At the r2SCAN level, a Ga atom (bonded to 4 O; 3.77 Å from the defect) at an O vacancy holding one H (charge -1; as H on metal; the missing O was bonded to 1 In, 1 Ga and 1 Zn; nearest metals Ga at 1.8 Å, Zn at 2.1 Å, In at 2.3 Å, Zn at 2.9 Å and Zn at 3.2 Å) in low-density a-InGaZnO4 model with ρ = 5.24 g·cm⁻³ (remark: not checked against measurements; a learned potential made the glass; it may ionize in a larger cell; metals trap two of the electrons, and in HSE06 such forms are almost never as stable as charge +1; without the cell's charged background, about 0.2 eV higher per unit of positive charge; with the core hole its sign may differ) shows an initial-state Ga 1s core-level shift (CLS) from the mean Ga binding energy in the defect-free film of -0.08 eV and a Ga 1s binding energy shift without final-state effects, relative to the same atom in the absence of the defect of 0.21 eV.